First-principles data

Sr2FeSbO6 in P21/c by r2SCAN+U => ΔE_f -2.44 eV atom⁻¹